We ran HSE06 hybrid DFT on a C dangling bond (backed by three Si) with added F near the interface of nitrided SiO2 on the polar faces of 4H-SiC (1.0 Å into the 4H-SiC from interface 2, the C face, (000-1), of 4H-SiC against nitrided SiO2) (remark: one site in one model; the site was built around H, so may be tight; a lower structure may be missing; not checked against measurements) and found that its ΔE_pass (molecular F₂ reference, EF at 4H-SiC midgap, negative if exothermic) is -2.79 eV and its passivation reaction energy (negative if exothermic) from HF, releasing 1/2 H2 (Fermi level at mid-gap of 4H-SiC) is 0.11 eV.

When an O vacancy with added F near the interface of amorphous HfO2 on amorphous InGa3Zn2O8 (5.8 Å into the amorphous HfO2 from interface 1) is calculated with HSE06 hybrid DFT (remark: one site in one model; a lower structure may be missing; not checked against measurements), the reaction energy of passivation with F₂ as the atomic reservoir, EF at midgap of amorphous InGa₃Zn₂O₈ (negative if exothermic) is -2.85 eV and the reaction energy of passivation by HF with release of 1/2 H₂, Fermi level at midgap of amorphous InGa₃Zn₂O₈ (negative = exothermic) is 0.05 eV.

When a Si dangling bond (backed by two Si and one O) with added F near the interface of HfO2/SiO2 on Si(001) (0.5 Å into the Si from interface 4, the lower (001) face of Si against SiO2) is calculated with r2SCAN meta-GGA (remark: one site in one model; the site was built around H, so may be tight; a lower structure may be missing; not checked against measurements), the passivation reaction energy referenced to molecular F₂ (EF at Si mid-gap, negative = exothermic) is -5.50 eV and the ΔE_pass (from HF, 1/2 H₂ released, EF at Si midgap, negative if exothermic) is -2.68 eV.

When a near-interface Si DB (three Si back bonds) with extra F in HfO₂/Si(001) (0.6 Å into the Si from interface 1, the upper (001) face of Si against HfO2) is calculated with HSE06 hybrid DFT (remark: one site in one model; the site was built around H, so may be tight; a lower structure may be missing; not checked against measurements), the passivation reaction energy referenced to molecular F₂ (EF at Si mid-gap, negative = exothermic) is -4.55 eV and the ΔE_pass (from HF, 1/2 H₂ released, EF at Si midgap, negative if exothermic) is -1.64 eV.

When an S vacancy with added 2 F near the interface of amorphous SiO2 on monolayer MoS2 (1.5 Å into the monolayer MoS2 from interface 1) is calculated with HISS (remark: one site in one model; the defect moves or rebonds away from this site; includes a wider rearrangement of the stack; not checked against measurements), the passivation reaction energy (negative if exothermic) exchanging atoms with F2 molecules (Fermi level at mid-gap of monolayer MoS2) is -5.67 eV and the passivation reaction energy (negative if exothermic) from 2 HF, releasing H2 (Fermi level at mid-gap of monolayer MoS2) is 0.41 eV.

When V_O + 2 F near the amorphous SiO₂/amorphous InGaZnO₄ interface, model 2 (0.5 Å into the amorphous InGaZnO4 from interface 1) is calculated with HSE06 hybrid DFT (remark: one site in one model; includes a wider rearrangement of the stack; a lower structure may be missing; not checked against measurements), the reaction energy of passivation with F₂ as the atomic reservoir, EF at midgap of amorphous InGaZnO₄ (negative if exothermic) is -5.97 eV and the passivation energy, 2 HF in and H₂ out, exothermic < 0, Fermi level at amorphous InGaZnO₄ mid-gap is -0.16 eV.

We ran HSE06 hybrid DFT on oxygen vacancy with incorporated fluorine near the interface between amorphous HfO₂ and the amorphous InGaZnO₄ beneath it (5.7 Å into the amorphous HfO2 from interface 1) (remark: one site in one model; a lower structure may be missing; not checked against measurements) and found that its reaction energy of passivation with F₂ as the atomic reservoir, EF at midgap of amorphous InGaZnO₄ (negative if exothermic) is -2.60 eV and its reaction energy of passivation by HF with release of 1/2 H₂, Fermi level at midgap of amorphous InGaZnO₄ (negative = exothermic) is 0.30 eV.

We ran HISS on C replacing O, plus added F, near the interface of an amorphous HfO₂ layer on amorphous In₂O₃ (6.4 Å into the amorphous In2O3 from interface 1) (remark: one site in one model; includes a wider rearrangement of the stack; an unsure charge correction; not checked against measurements) and found that its reaction energy of passivation with F₂ as the atomic reservoir, EF at midgap of amorphous In₂O₃ (negative if exothermic) is 0.49 eV and its reaction energy of passivation by HF with release of 1/2 H₂, Fermi level at midgap of amorphous In₂O₃ (negative = exothermic) is 3.53 eV.

We ran HSE06 hybrid DFT on an N vacancy with added F near the interface of SiO2 on the polar faces of GaN (1.3 Å into the GaN from interface 1, the Ga face, (0001), of GaN against SiO2) (remark: one site in one model; the defect moves or rebonds away from this site; includes a wider rearrangement of the stack; its rebonding leaves an atom further out short of a bond; its depth differs with its charge; not checked against measurements) and found that its reaction energy ΔE of passivation by atom exchange with F₂ molecules, for a Fermi level in the middle of the GaN band gap (ΔE < 0 if exothermic) is -3.27 eV and its passivation reaction energy (negative if exothermic) from HF, releasing 1/2 H2 (Fermi level at mid-gap of GaN) is -0.37 eV.

We ran HISS on an O vacancy with added 2 F near the interface of amorphous Al2O3 on amorphous InGaZnO4 (2.0 Å into the amorphous Al2O3 from interface 2) (remark: one site in one model; a lower structure may be missing; not checked against measurements) and found that its reaction energy of passivation with F₂ as the atomic reservoir, EF at midgap of amorphous InGaZnO₄ (negative if exothermic) is -4.93 eV and its passivation energy, 2 HF in and H₂ out, exothermic < 0, Fermi level at amorphous InGaZnO₄ mid-gap is 1.15 eV.

We ran r2SCAN meta-GGA on near-interfacial V_O defect containing 2 added F atoms, a-Al₂O₃ on a-SiO₂ (1.2 Å into the amorphous Al2O3 from interface 1) (remark: one site in one model; a nearby site is lower; a lower state of another sort isn't counted; includes a wider rearrangement of the stack; a lower structure may be missing; not checked against measurements) and found that its reaction energy of passivation with F₂ as the atomic reservoir, EF at midgap of amorphous Al₂O₃ (negative if exothermic) is -10.74 eV and its passivation energy, 2 HF in and H₂ out, exothermic < 0, Fermi level at amorphous Al₂O₃ mid-gap is -5.10 eV.

We ran HSE06 hybrid DFT on a regular As-As bond with added F near the interface of Al2O3 on As-terminated In0.5Ga0.5As(001) (1.2 Å into the In0.5Ga0.5As from interface 1, the upper As-terminated (001) face of In0.5Ga0.5As against Al2O3) (remark: one site in one model; the passivant doesn't stay bonded at the defect; includes a wider rearrangement of the stack; not checked against measurements) and found that its reaction energy ΔE of passivation by atom exchange with F₂ molecules, for a Fermi level in the middle of the In₀.₅Ga₀.₅As band gap (ΔE < 0 if exothermic) is -4.34 eV and its passivation reaction energy (negative if exothermic) from HF, releasing 1/2 H2 (Fermi level at mid-gap of In0.5Ga0.5As) is -1.43 eV.

We ran r2SCAN meta-GGA on an O vacancy with one extra F atom near the interface between (001)-oriented bixbyite In₂O₃ and an amorphous Al₂O₃ overlayer (1.9 Å into the amorphous Al2O3 from interface 1) (remark: one site in one model; includes a wider rearrangement of the stack; a lower structure may be missing; not checked against measurements) and found that its ΔE_pass (vs. molecular F₂, EF at bixbyite In₂O₃ midgap, negative if exothermic) is -3.07 eV and its passivation reaction energy (negative if exothermic) from HF, releasing 1/2 H2 (Fermi level at mid-gap of bixbyite In2O3) is -0.25 eV.

We ran r2SCAN meta-GGA on a regular Si-Si bond with added 2 F near the interface of SiO2 on Si(001) (model 2) (1.9 Å into the Si from interface 1) (remark: one site in one model; not checked against measurements) and found that its passivation reaction energy referenced to molecular F₂ (EF at Si mid-gap, negative = exothermic) is -8.23 eV and its passivation reaction energy (negative if exothermic) from 2 HF, releasing H2 (Fermi level at mid-gap of Si) is -2.59 eV.

We ran r2SCAN meta-GGA on V_O + 2 F near the m-HfO₂(001)/a-SiO₂ interface (0.2 Å into the monoclinic HfO2 from interface 1) (remark: one site in one model; the defect moves or rebonds away from this site; includes a wider rearrangement of the stack; not checked against measurements) and found that its passivation reaction energy (negative if exothermic) exchanging atoms with F2 molecules (Fermi level at mid-gap of monoclinic HfO2) is -7.64 eV and its passivation reaction energy (negative if exothermic) from 2 HF, releasing H2 (Fermi level at mid-gap of monoclinic HfO2) is -2.00 eV.

We ran HSE06 hybrid DFT on an O vacancy with added F near the interface of amorphous Al2O3 on amorphous In3GaZn2O8 (6.7 Å into the amorphous In3GaZn2O8 from interface 2) (remark: one site in one model; the defect moves or rebonds away from this site; a lower structure may be missing; not checked against measurements) and found that its reaction energy of passivation with F₂ as the atomic reservoir, EF at midgap of amorphous In₃GaZn₂O₈ (negative if exothermic) is -1.43 eV and its reaction energy of passivation by HF with release of 1/2 H₂, Fermi level at midgap of amorphous In₃GaZn₂O₈ (negative = exothermic) is 1.47 eV.

We ran r2SCAN meta-GGA on an O vacancy with added F near the interface of Al2O3 on GaN(0001) (0.8 Å into the amorphous Al2O3 from interface 1, the Ga face, (0001), of GaN against Al2O3) (remark: one site in one model; a lower structure may be missing; not checked against measurements) and found that its reaction energy ΔE of passivation by atom exchange with F₂ molecules, for a Fermi level in the middle of the GaN band gap (ΔE < 0 if exothermic) is -5.46 eV and its passivation reaction energy (negative if exothermic) from HF, releasing 1/2 H2 (Fermi level at mid-gap of GaN) is -2.64 eV.

When near-interfacial V_O defect containing 2 added F atoms, a-Al₂O₃ on a-InGaZn₄O₇ (0.1 Å into the amorphous Al2O3 from interface 1) is calculated with r2SCAN meta-GGA (remark: one site in one model; a nearby site is lower; a lower state of another sort isn't counted; a lower structure may be missing; not checked against measurements), the reaction energy of passivation with F₂ as the atomic reservoir, EF at midgap of amorphous InGaZn₄O₇ (negative if exothermic) is -7.32 eV and the passivation energy, 2 HF in and H₂ out, exothermic < 0, Fermi level at amorphous InGaZn₄O₇ mid-gap is -1.69 eV.

We ran r2SCAN meta-GGA on a Si dangling bond (backed by three Si, a centre of the Pb family) with added F near the interface of SiO₂ on Si₀.₇₅Ge₀.₂₅(110) with the in-plane lattice parameter of the Si₀.₇₅Ge₀.₂₅ fixed to that of Si (0.8 Å into the Si0.75Ge0.25 from interface 2) (remark: one site in one model; the site was built around H, so may be tight; a lower structure may be missing; not checked against measurements) and found that its reaction energy ΔE of passivation by atom exchange with F₂ molecules, for a Fermi level in the middle of the Si₀.₇₅Ge₀.₂₅ band gap (ΔE < 0 if exothermic) is -4.66 eV and its passivation reaction energy (negative if exothermic) from HF, releasing 1/2 H2 (Fermi level at mid-gap of Si0.75Ge0.25) is -1.84 eV.

We ran r2SCAN meta-GGA on a near-interface Si DB (three Si back bonds) with extra F in Si₂N₂O/Si(001) (1.0 Å into the Si from interface 2) (remark: one site in one model; the site was built around H, so may be tight; a lower structure may be missing; not checked against measurements) and found that its passivation reaction energy referenced to molecular F₂ (EF at Si mid-gap, negative = exothermic) is -4.65 eV and its ΔE_pass (from HF, 1/2 H₂ released, EF at Si midgap, negative if exothermic) is -1.83 eV.

We ran HISS on an O vacancy with added F near the interface of amorphous HfO2 on amorphous In3GaZn2O8 (2.9 Å into the amorphous In3GaZn2O8 from interface 1) (remark: one site in one model; includes a wider rearrangement of the stack; a lower structure may be missing; not checked against measurements) and found that its reaction energy of passivation with F₂ as the atomic reservoir, EF at midgap of amorphous In₃GaZn₂O₈ (negative if exothermic) is -3.20 eV and its reaction energy of passivation by HF with release of 1/2 H₂, Fermi level at midgap of amorphous In₃GaZn₂O₈ (negative = exothermic) is -0.16 eV.

We ran HISS on a Ge dangling bond (backed by two O and one Ge) with added F near the interface of GeO2 on Ge(001) (model 2) (1.2 Å into the amorphous GeO2 from interface 1) (remark: one site in one model; the site was built around H, so may be tight; a lower structure may be missing; not checked against measurements) and found that its passivation reaction energy referenced to molecular F₂ (EF at Ge mid-gap, negative = exothermic) is -4.18 eV and its ΔE_pass (from HF, 1/2 H₂ released, EF at Ge midgap, negative if exothermic) is -1.14 eV.

We ran HISS on a C dangling bond with three Si neighbors and an added F atom near the 4H-SiC(0001)/Al₂O₃ interface (1.0 Å into the 4H-SiC from interface 2, the C face, (000-1), of 4H-SiC against Al2O3) (remark: one site in one model; the site was built around H, so may be tight; a lower structure may be missing; not checked against measurements) and found that its ΔE_pass (molecular F₂ reference, EF at 4H-SiC midgap, negative if exothermic) is -4.44 eV and its passivation reaction energy (negative if exothermic) from HF, releasing 1/2 H2 (Fermi level at mid-gap of 4H-SiC) is -1.40 eV.

When a Si dangling bond (backed by three Si, a model of the Pb1 centre) with added F near the interface of Si₄O₅N₂ on (001) silicon (1.1 Å into the Si from interface 2) is calculated with HSE06 hybrid DFT (remark: one site in one model; the site was built around H, so may be tight; a lower structure may be missing; not checked against measurements), the passivation reaction energy referenced to molecular F₂ (EF at Si mid-gap, negative = exothermic) is -4.53 eV and the ΔE_pass (from HF, 1/2 H₂ released, EF at Si midgap, negative if exothermic) is -1.63 eV.